Relaxed structures from a DFT study of these cases:
- B on Si's site with added H near the interface of Si3N4 on Si(001)
- B on Si's site near the interface of Si3N4 on Si(001)

They can include metastable forms and reference structures, such as a clean host or a free molecule. Learned potentials proposed many of the starting structures, and made any amorphous part.

A periodic cell (BH19N72Si162), relaxed in r2SCAN:
254
Lattice="11.5491 0 0 0 11.5491 0 0.5542 0.4135 28.1478" pbc="T T T"
N 6.861 3.533 0.024
Si 6.571 8.953 0.048
N 11.404 5.031 0.079
N 6.561 10.642 0.117
H 0.118 5.989 0.277
N 4.042 3.941 0.455
N 4.162 0.224 0.564
Si 9.718 0.46 0.799
Si 9.929 4.556 0.978
Si 9.728 8.468 0.969
Si 2.483 3.469 1.143
Si 5.643 3.804 1.215
Si 2.553 11.525 1.236
Si 2.819 7.731 1.333
Si 5.65 11.419 1.411
Si 5.216 7.836 1.549
Si 9.97 2.368 2.225
Si 2.13 5.67 2.35
Si 9.775 6.388 2.376
Si 5.889 5.81 2.515
Si 9.637 10.204 2.485
Si 5.993 1.921 2.582
Si 2.167 9.644 2.582
Si 2.269 1.811 2.705
Si 5.723 9.682 2.932
Si 8.037 2.161 3.735
Si 0.185 6.053 3.71
Si 0.203 2.146 3.798
Si 7.879 6.049 3.778
Si 0.101 9.882 3.78
Si 3.97 5.772 3.896
Si 7.832 9.847 3.962
Si 4.146 1.93 4.062
Si 3.846 9.735 4.226
Si 0.182 4.107 5.123
Si 7.931 4.079 5.129
Si 0.164 0.222 5.211
Si 7.896 0.267 5.241
Si 0.164 7.921 5.157
Si 4.047 3.927 5.311
Si 3.95 7.7 5.329
Si 7.858 7.882 5.254
Si 4.005 0.121 5.503
Si 9.827 4.058 6.535
Si 9.809 0.177 6.626
Si 2.062 4.028 6.575
Si 6.019 4.028 6.573
Si 2.019 7.84 6.625
Si 5.933 7.832 6.611
Si 9.809 7.849 6.581
Si 2.014 0.198 6.704
Si 6.012 0.183 6.699
Si 9.809 2.155 7.941
Si 5.973 2.146 7.996
Si 2.039 2.152 8.002
Si 2.052 5.926 7.976
Si 5.965 5.926 7.976
Si 9.81 5.936 7.975
Si 5.97 9.748 7.987
Si 2.064 9.759 7.989
Si 9.804 9.76 7.979
Si 4.005 2.151 9.315
Si 7.901 2.152 9.339
Si 4.006 5.945 9.304
Si 7.873 5.93 9.35
Si 4.016 9.762 9.317
Si 11.688 2.154 9.37
Si 11.72 5.915 9.372
Si 7.876 9.732 9.365
Si 11.719 9.74 9.378
Si 4.012 0.17 10.601
Si 7.88 0.184 10.618
Si 11.719 0.179 10.643
Si 3.994 4.067 10.709
Si 4.01 7.834 10.717
Si 11.737 4.048 10.794
Si 7.848 4.051 10.769
Si 7.857 7.807 10.769
Si 11.732 7.806 10.775
Si 5.94 0.235 11.933
Si 2.105 0.222 11.971
Si 9.793 11.682 11.971
Si 5.875 4.024 12.117
Si 9.792 4.064 12.107
Si 5.897 7.81 12.138
Si 9.791 7.781 12.125
Si 2.138 4.024 12.167
Si 2.127 7.815 12.158
Si 9.801 2.06 13.288
Si 2.08 9.863 13.327
Si 5.959 9.875 13.274
Si 2.327 2.049 13.447
Si 5.695 2.062 13.406
Si 9.791 9.767 13.354
Si 5.852 5.886 13.613
Si 9.793 5.913 13.609
Si 2.15 5.907 13.652
Si 7.784 2.012 14.491
Si 11.788 2.011 14.559
B 4.025 2.057 14.633
Si 4.04 10.127 14.576
Si 7.853 9.756 14.668
Si 11.707 9.798 14.706
Si 7.798 5.852 14.938
Si 11.754 5.927 15.004
H 4.024 3.148 15.207
Si 4.014 6.009 15.222
Si 7.842 11.737 15.916
Si 4.003 0.514 15.992
Si 4.109 8.312 15.953
Si 11.641 11.743 16.02
Si 7.838 3.728 16.053
Si 11.717 3.773 16.074
Si 7.759 7.889 16.143
Si 11.825 7.999 16.237
H 9.599 9.811 17.147
Si 9.676 0.68 17.278
Si 9.782 3.144 17.272
Si 9.728 8.32 17.302
Si 5.983 11.755 17.328
Si 2.017 0.283 17.36
Si 3.977 4.276 17.357
Si 5.889 8.588 17.434
Si 2.346 8.725 17.368
Si 6.187 3.225 17.67
Si 1.758 3.312 17.758
N 6.018 10.19 18.149
N 2.132 10.288 18.238
N 6.298 1.565 18.451
N 1.608 1.655 18.489
N 2.758 7.443 18.509
N 5.638 7.421 18.713
N 9.799 4.002 18.869
N 1.278 4.558 18.933
H 6.422 6.801 18.888
H 11.563 7.201 18.881
H 6.764 10.177 18.855
N 6.689 4.357 18.953
N 4.007 5.061 19.238
Si 4.167 6.877 19.355
N 11.138 9.904 19.428
Si 9.928 11.168 19.393
Si 1.339 7.357 19.503
Si 9.827 8.724 19.608
Si 8.245 4.076 19.684
Si 11.299 4.258 19.763
Si 1.254 10.175 19.761
Si 0.775 1.375 20.049
N 8.757 10.085 20.125
N 10.667 0.875 20.241
Si 6.437 1.68 20.202
Si 5.401 4.284 20.155
Si 2.407 4.904 20.239
H 10.042 1.653 20.421
N 1.644 8.751 20.512
N 7.833 2.626 20.62
N 5.115 2.704 20.678
N 0.509 2.941 20.653
N 1.727 6.352 20.787
H 4.029 10.294 20.842
N 1.596 11.546 20.8
N 9.303 7.766 20.984
H 6.166 8.724 20.968
N 8.398 5.055 21.102
N 4.131 7.133 21.122
N 10.951 5.075 21.276
N 6.006 0.563 21.491
H 6.515 5.807 21.534
Si 2.568 7.74 21.499
N 5.762 5.132 21.594
Si 8.365 9.225 21.599
N 3.108 4.385 21.745
Si 9.601 6.162 21.69
N 6.634 9.22 21.727
N 4.001 10.4 21.859
Si 11.257 3.495 22.045
Si 8.314 3.588 22.001
Si 4.902 1.793 22.141
Si 4.281 5.709 22.188
Si 2.663 11.477 22.211
N 3.186 1.582 22.336
Si 5.714 10.574 22.282
N 9.797 2.777 22.383
H 11.598 8.786 22.492
Si 2.52 3.111 22.8
H 11.036 11.573 22.793
N 11.319 7.978 23.038
N 2.43 8.085 23.089
N 0.841 3.052 23.204
N 8.977 9.54 23.231
N 9.307 6.42 23.424
N 8 3.808 23.709
N 5.456 2.031 23.798
Si 9.833 8.088 23.832
N 2.116 10.844 23.791
N 10.908 11.524 23.804
N 8.237 0.943 23.851
Si 9.118 2.412 23.906
N 4.236 5.948 23.887
Si 1.122 7.436 23.915
N 6.066 10.822 23.99
N 1.379 5.791 24.06
H 4.458 7.927 24.218
Si 9.245 11.081 24.177
N 3.111 3.539 24.329
Si 2.687 9.252 24.301
Si 6.602 0.88 24.436
H 0.616 5.277 24.493
Si 8.405 5.326 24.481
Si 2.84 5.204 24.728
N 4.32 8.825 24.671
Si 12.001 2.749 24.829
Si 0.818 11.543 24.765
N 7.055 6.302 24.876
Si 5.507 5.644 25.006
N 10.295 2.513 25.067
Si 4.48 2.796 25.05
N 1.423 8.437 25.308
Si 5.573 9.77 25.279
N 1.313 1.492 25.518
N 10.114 8.402 25.551
N 5.247 4.142 25.773
N 11.962 4.095 25.883
N 8.824 10.839 25.852
N 9.124 4.881 26.011
N 11.913 10.716 26.139
N 6.587 1.008 26.178
Si 10.324 3.726 26.247
N 3.936 1.737 26.299
N 6.994 8.842 26.273
Si 11.683 9.039 26.256
Si 6.778 7.079 26.436
Si 8.832 9.226 26.354
N 2.825 5.335 26.466
N 4.752 10.583 26.504
N 5.199 6.522 26.552
Si 2.319 1.722 26.934
Si 5.045 0.636 26.992
H 4.054 10.036 26.99
Si 8.012 11.941 27.028
Si 1.425 4.581 27.149
Si 4.452 5.063 27.06
H 10.297 3.256 27.629
Si 8.59 5.082 27.682
N 7.799 6.584 27.679
Si 12.008 11.081 27.821
N 9.045 1.334 27.893
N 2.066 3.188 27.927
H 2.994 8.327 28.048
N 11.613 9.25 28.021
N 2.048 11.89 27.988
H 7.756 2.979 28.123
H 8.388 7.313 28.072
N 8.852 9.002 28.062

A periodic cell (BH19N72Si162, charge -2), relaxed in r2SCAN:
254
Lattice="11.5491 0 0 0 11.5491 0 0.5542 0.4135 28.1478" pbc="T T T"
N 6.854 3.538 0.019
N 11.397 5.032 0.072
Si 6.573 8.951 0.06
N 6.56 10.64 0.118
H 0.137 5.975 0.304
N 4.039 3.94 0.455
N 4.16 0.216 0.564
Si 9.716 0.461 0.804
Si 9.927 4.561 0.988
Si 9.729 8.467 0.977
Si 2.479 3.472 1.149
Si 5.64 3.806 1.219
Si 2.55 11.524 1.242
Si 2.818 7.737 1.332
Si 5.648 11.419 1.417
Si 5.212 7.834 1.55
Si 9.968 2.376 2.226
Si 2.129 5.678 2.354
Si 9.774 6.397 2.378
Si 5.889 5.811 2.519
Si 9.637 10.212 2.482
Si 5.987 1.927 2.58
Si 2.16 9.644 2.582
Si 2.264 1.814 2.703
Si 5.72 9.68 2.932
Si 8.03 2.175 3.725
Si 0.184 6.062 3.712
Si 0.201 2.154 3.795
Si 7.878 6.056 3.777
Si 0.098 9.887 3.779
Si 3.967 5.783 3.897
Si 7.83 9.854 3.953
Si 4.139 1.943 4.057
Si 3.841 9.738 4.224
Si 0.184 4.115 5.121
Si 7.931 4.087 5.129
Si 0.163 0.231 5.204
Si 7.89 0.282 5.225
Si 0.164 7.929 5.164
Si 4.043 3.937 5.315
Si 3.944 7.708 5.338
Si 7.855 7.894 5.254
Si 4.001 0.13 5.494
Si 9.832 4.069 6.533
Si 9.8 0.198 6.606
Si 2.06 4.035 6.582
Si 6.018 4.042 6.575
Si 2.014 7.844 6.638
Si 5.931 7.845 6.615
Si 9.804 7.864 6.581
Si 2.011 0.202 6.7
Si 6.007 0.197 6.689
Si 9.809 2.164 7.93
Si 9.792 9.797 7.947
Si 2.042 2.154 7.999
Si 5.97 2.155 7.99
Si 2.052 5.932 7.986
Si 5.963 5.938 7.976
Si 9.807 5.949 7.968
Si 2.059 9.771 7.99
Si 5.964 9.767 7.98
Si 4.006 2.156 9.314
Si 7.904 2.167 9.331
Si 7.875 5.946 9.344
Si 4.007 5.953 9.31
Si 4.013 9.772 9.318
Si 7.879 9.761 9.342
Si 11.687 2.161 9.364
Si 11.711 5.933 9.37
Si 11.694 9.769 9.351
Si 4.012 0.179 10.609
Si 7.88 0.201 10.617
Si 11.717 0.191 10.646
Si 3.998 4.069 10.711
Si 4.008 7.847 10.719
Si 7.862 7.837 10.746
Si 11.711 7.849 10.745
Si 7.849 4.061 10.765
Si 11.734 4.056 10.786
Si 5.943 0.252 11.937
Si 2.103 0.237 11.98
Si 9.791 11.694 11.977
Si 5.882 4.039 12.112
Si 9.792 4.07 12.106
Si 2.092 7.849 12.116
Si 5.918 7.833 12.118
Si 9.786 7.788 12.116
Si 2.131 4.042 12.151
Si 9.8 2.07 13.302
Si 2.087 9.875 13.33
Si 5.957 9.887 13.274
Si 2.327 2.074 13.449
Si 5.695 2.081 13.411
Si 9.79 9.77 13.353
Si 5.853 5.929 13.561
Si 9.792 5.918 13.607
Si 2.135 5.963 13.572
Si 7.782 2.017 14.51
Si 11.791 2.019 14.573
B 4.024 2.083 14.641
Si 4.045 10.155 14.595
Si 7.853 9.758 14.668
Si 11.711 9.796 14.707
Si 7.783 5.846 14.926
Si 11.77 5.925 14.987
Si 3.988 6.043 15.09
H 4.031 3.179 15.197
Si 4.109 8.306 15.914
Si 7.841 11.73 15.928
Si 4 0.544 16.009
Si 11.644 11.736 16.022
Si 7.819 3.731 16.077
Si 11.745 3.777 16.096
Si 7.758 7.881 16.136
Si 11.836 7.986 16.234
H 9.599 9.803 17.174
Si 9.68 0.684 17.282
Si 9.788 3.149 17.269
Si 9.731 8.308 17.293
Si 5.982 11.737 17.343
Si 2.014 0.268 17.367
Si 3.991 4.251 17.381
Si 5.878 8.561 17.419
Si 2.361 8.706 17.36
Si 6.157 3.195 17.695
Si 1.798 3.28 17.781
N 5.998 10.162 18.15
N 2.142 10.268 18.246
N 6.33 1.522 18.483
N 1.583 1.619 18.51
N 2.772 7.43 18.518
N 5.649 7.4 18.717
H 6.413 6.74 18.826
N 9.804 3.989 18.884
H 11.572 7.186 18.894
H 6.745 10.141 18.853
N 6.691 4.335 18.977
N 1.293 4.531 18.958
N 4.016 5.048 19.306
Si 4.18 6.854 19.361
N 11.142 9.889 19.437
Si 9.928 11.153 19.39
Si 1.354 7.341 19.505
Si 9.833 8.704 19.6
Si 8.249 4.058 19.694
Si 11.309 4.237 19.77
Si 1.26 10.158 19.761
Si 0.758 1.348 20.06
N 8.756 10.062 20.119
Si 6.449 1.658 20.218
Si 5.405 4.266 20.176
N 10.651 0.84 20.281
Si 2.424 4.891 20.253
H 10.028 1.623 20.446
N 1.65 8.736 20.521
N 7.841 2.61 20.644
N 5.126 2.684 20.7
N 0.494 2.912 20.666
N 1.738 6.341 20.797
N 1.592 11.525 20.815
H 4.028 10.268 20.853
N 9.312 7.752 20.99
H 6.17 8.707 20.975
N 8.402 5.042 21.114
N 4.144 7.125 21.138
N 10.959 5.061 21.286
N 6.013 0.546 21.513
Si 2.578 7.726 21.504
N 5.77 5.105 21.629
H 6.517 5.786 21.561
Si 8.37 9.21 21.592
Si 9.607 6.147 21.693
N 6.638 9.204 21.733
N 3.102 4.37 21.772
N 4.004 10.386 21.869
Si 8.313 3.58 22.013
Si 11.257 3.482 22.053
Si 4.905 1.777 22.153
Si 4.284 5.695 22.197
Si 2.662 11.462 22.215
Si 5.717 10.557 22.29
N 3.188 1.565 22.353
N 9.797 2.775 22.405
H 11.6 8.761 22.474
Si 2.519 3.095 22.814
H 11.035 11.571 22.795
N 11.322 7.97 23.044
N 2.432 8.075 23.096
N 0.84 3.038 23.216
N 8.979 9.533 23.23
N 9.309 6.411 23.43
N 7.997 3.799 23.724
N 5.456 2.021 23.811
Si 9.833 8.081 23.832
N 2.118 10.832 23.799
N 10.909 11.517 23.806
N 8.236 0.935 23.858
Si 9.115 2.406 23.92
N 4.233 5.941 23.898
Si 1.123 7.428 23.919
N 6.068 10.808 23.998
N 1.376 5.783 24.069
H 4.457 7.915 24.225
Si 9.245 11.072 24.178
N 3.108 3.527 24.344
Si 2.687 9.242 24.307
Si 6.601 0.868 24.441
H 0.614 5.27 24.504
Si 8.406 5.319 24.488
Si 2.839 5.195 24.734
N 4.32 8.814 24.678
Si 11.997 2.739 24.838
Si 0.819 11.535 24.768
N 7.054 6.294 24.88
Si 5.506 5.636 25.011
N 10.292 2.501 25.083
Si 4.481 2.788 25.059
N 1.422 8.428 25.314
Si 5.576 9.758 25.287
N 1.314 1.483 25.522
N 10.114 8.396 25.553
N 5.245 4.136 25.78
N 11.959 4.087 25.888
N 8.823 10.831 25.852
N 9.127 4.877 26.017
N 11.912 10.71 26.141
N 6.586 0.999 26.182
N 3.938 1.727 26.304
Si 10.322 3.719 26.258
N 6.993 8.835 26.268
Si 11.682 9.033 26.261
Si 6.777 7.076 26.439
Si 8.83 9.22 26.356
N 2.822 5.335 26.469
N 4.75 10.574 26.506
N 5.199 6.517 26.554
Si 2.319 1.716 26.938
Si 5.045 0.625 26.998
H 4.061 10.024 27.002
Si 8.013 11.935 27.032
Si 4.449 5.06 27.065
Si 1.424 4.576 27.153
H 10.297 3.255 27.641
Si 8.591 5.082 27.689
N 7.803 6.584 27.676
Si 12.006 11.078 27.825
N 9.048 1.332 27.886
N 2.068 3.183 27.923
H 2.991 8.335 28.046
N 11.612 9.246 28.022
N 2.048 11.884 27.987
H 7.746 2.983 28.118
H 8.383 7.314 28.078
N 8.851 9.001 28.062

A periodic cell (BH19N72Si162, charge -1, net moment 1 μB), relaxed in r2SCAN:
254
Lattice="11.5491 0 0 0 11.5491 0 0.5542 0.4135 28.1478" pbc="T T T"
N 6.865 3.534 0.018
Si 6.572 8.955 0.043
N 11.403 5.037 0.091
N 6.565 10.641 0.124
H 0.106 5.999 0.28
N 4.042 3.936 0.455
N 4.161 0.221 0.575
Si 9.719 0.458 0.797
Si 9.927 4.558 0.981
Si 9.729 8.468 0.964
Si 2.486 3.463 1.14
Si 5.643 3.794 1.204
Si 2.552 11.516 1.237
Si 2.82 7.721 1.312
Si 5.649 11.41 1.414
Si 5.214 7.83 1.534
Si 9.972 2.365 2.212
Si 2.131 5.658 2.327
Si 9.774 6.388 2.37
Si 5.884 5.801 2.492
Si 9.636 10.197 2.481
Si 5.994 1.912 2.565
Si 2.166 9.625 2.57
Si 2.274 1.802 2.694
Si 5.72 9.665 2.927
Si 8.037 2.145 3.707
Si 0.193 6.036 3.681
Si 7.871 6.03 3.749
Si 0.208 2.131 3.772
Si 0.1 9.858 3.766
Si 3.969 5.753 3.874
Si 4.15 1.912 4.045
Si 7.831 9.821 3.95
Si 3.842 9.709 4.218
Si 0.19 4.089 5.087
Si 7.925 4.059 5.093
Si 0.17 7.886 5.133
Si 0.169 0.208 5.176
Si 7.892 0.254 5.206
Si 7.854 7.846 5.23
Si 4.047 3.908 5.287
Si 3.949 7.67 5.313
Si 4.005 0.102 5.483
Si 2.063 4 6.546
Si 6.021 4 6.543
Si 9.829 4.032 6.475
Si 9.81 7.783 6.54
Si 9.81 0.167 6.571
Si 2.018 7.802 6.607
Si 5.935 7.793 6.59
Si 2.01 0.177 6.673
Si 6.016 0.16 6.668
Si 9.81 2.148 7.885
Si 9.813 5.865 7.949
Si 2.06 9.732 7.945
Si 5.978 9.72 7.943
Si 9.806 9.726 7.864
Si 2.036 2.126 7.973
Si 5.977 2.119 7.966
Si 2.05 5.884 7.958
Si 5.971 5.884 7.956
Si 4.007 2.111 9.279
Si 7.917 2.137 9.293
Si 11.674 2.141 9.324
Si 4.008 5.892 9.278
Si 7.88 5.855 9.327
Si 4.018 9.73 9.259
Si 7.92 9.696 9.266
Si 11.679 9.703 9.28
Si 11.719 5.844 9.357
Si 7.941 11.691 10.509
Si 11.657 11.687 10.528
Si 4.013 7.801 10.648
Si 4.014 11.676 10.553
Si 3.998 4.009 10.691
Si 7.916 7.781 10.659
Si 11.684 7.785 10.674
Si 7.83 3.986 10.791
Si 11.761 3.984 10.819
Si 2.023 11.696 11.819
Si 6.02 11.706 11.79
Si 9.795 11.659 11.94
Si 2.071 7.785 12.009
Si 5.97 7.771 11.974
Si 9.794 4.024 12.111
Si 9.794 7.752 12.092
Si 2.195 3.921 12.206
Si 5.827 3.917 12.159
Si 6.01 9.799 13.125
Si 2.035 9.806 13.186
Si 9.802 2.022 13.299
Si 9.791 9.745 13.322
Si 2.327 1.828 13.413
Si 5.696 1.84 13.384
Si 2.118 5.948 13.524
Si 5.905 5.929 13.476
Si 9.801 5.887 13.602
Si 4.043 10.482 14.18
B 4.022 1.019 14.343
Si 7.774 1.974 14.511
Si 11.803 1.977 14.574
Si 7.84 9.746 14.622
Si 11.72 9.775 14.658
Si 4.03 6.584 14.765
Si 7.786 5.843 14.92
Si 11.786 5.909 14.988
H 3.966 4.092 15.84
Si 4.107 8.78 15.82
Si 7.822 11.703 15.933
Si 11.641 11.702 16.008
Si 7.831 3.713 16.067
Si 11.772 3.755 16.099
Si 7.753 7.896 16.112
Si 11.845 7.995 16.213
Si 3.989 1.002 16.363
Si 3.987 3.22 17.06
H 9.614 9.799 17.131
Si 9.681 0.669 17.277
Si 9.801 3.156 17.275
Si 9.734 8.307 17.283
Si 1.962 0.298 17.428
Si 5.877 8.637 17.395
Si 2.361 8.773 17.359
Si 6.008 11.768 17.43
Si 6.242 3.169 17.758
Si 1.758 3.245 17.858
N 6.028 10.186 18.206
N 2.099 10.3 18.273
N 6.464 1.523 18.548
N 2.782 7.491 18.486
N 1.444 1.603 18.555
H 6.32 6.67 18.579
N 5.619 7.408 18.608
N 9.811 4.012 18.882
H 11.601 7.22 18.883
H 6.757 10.144 18.927
N 6.7 4.363 18.991
N 1.32 4.529 18.995
Si 4.184 6.877 19.357
Si 9.89 11.17 19.417
N 4.039 5.145 19.451
Si 1.379 7.383 19.503
N 11.113 9.916 19.457
Si 9.813 8.724 19.601
Si 8.259 4.093 19.717
Si 11.321 4.26 19.792
Si 1.229 10.186 19.794
Si 0.673 1.352 20.122
N 8.713 10.068 20.104
Si 5.391 4.327 20.193
Si 6.483 1.697 20.276
Si 2.487 4.936 20.26
N 10.572 0.841 20.354
N 1.65 8.771 20.531
H 9.949 1.618 20.553
N 5.14 2.72 20.706
N 7.858 2.656 20.687
N 0.446 2.922 20.694
N 1.775 6.386 20.787
H 4.014 10.288 20.871
N 1.546 11.548 20.858
N 9.306 7.78 20.995
N 8.414 5.084 21.127
H 6.109 8.66 21.083
N 4.186 7.225 21.157
N 10.973 5.104 21.297
N 6.016 0.579 21.544
Si 2.604 7.773 21.505
H 6.532 5.816 21.607
Si 8.347 9.226 21.594
N 5.792 5.127 21.678
Si 9.618 6.183 21.703
N 3.091 4.41 21.812
N 6.62 9.228 21.759
N 3.992 10.427 21.884
Si 8.306 3.637 22.046
Si 11.251 3.527 22.08
Si 4.894 1.815 22.161
Si 4.296 5.747 22.198
Si 2.65 11.498 22.234
Si 5.706 10.587 22.306
N 3.179 1.6 22.363
N 9.79 2.836 22.443
H 11.599 8.771 22.454
Si 2.514 3.134 22.833
H 11.029 11.592 22.802
N 11.317 7.994 23.041
N 2.425 8.103 23.099
N 0.834 3.064 23.234
N 8.973 9.562 23.229
N 9.306 6.442 23.439
N 5.447 2.048 23.824
N 7.981 3.835 23.756
Si 9.83 8.111 23.829
N 2.114 10.859 23.818
N 10.902 11.543 23.814
N 8.229 0.966 23.872
Si 9.103 2.441 23.943
N 4.229 5.975 23.912
Si 1.119 7.45 23.914
N 6.059 10.836 24.016
N 1.369 5.808 24.085
H 4.446 7.933 24.241
Si 9.237 11.1 24.178
Si 2.681 9.265 24.311
Si 6.592 0.896 24.449
N 3.097 3.551 24.372
H 0.607 5.298 24.521
Si 8.405 5.355 24.501
Si 2.837 5.224 24.74
N 4.313 8.835 24.691
Si 0.809 11.554 24.776
Si 11.989 2.756 24.85
N 7.052 6.324 24.898
Si 5.503 5.66 25.016
N 10.283 2.517 25.107
Si 4.475 2.814 25.071
N 1.417 8.447 25.316
Si 5.566 9.78 25.293
N 1.303 1.499 25.538
N 10.111 8.415 25.552
N 5.247 4.159 25.79
N 11.957 4.104 25.901
N 8.818 10.849 25.856
N 9.135 4.912 26.029
N 11.898 10.724 26.146
N 6.583 1.02 26.196
N 3.934 1.747 26.319
Si 10.322 3.745 26.267
N 6.993 8.852 26.287
Si 11.678 9.046 26.257
Si 8.832 9.237 26.353
N 2.821 5.354 26.485
Si 6.773 7.09 26.455
N 4.753 10.588 26.525
N 5.196 6.537 26.573
Si 2.314 1.726 26.942
Si 8.008 0.397 27.033
Si 5.042 0.644 27.002
H 4.044 10.047 27.002
Si 4.448 5.078 27.069
Si 1.426 4.59 27.159
H 10.285 3.276 27.65
Si 8.588 5.095 27.692
N 7.791 6.592 27.702
Si 12.006 11.081 27.824
N 9.041 1.337 27.901
N 2.061 3.191 27.934
H 2.992 8.32 28.029
N 11.618 9.25 28.024
N 2.045 11.889 27.992
H 7.765 2.981 28.11
H 8.39 7.32 28.082
N 8.855 9.007 28.061
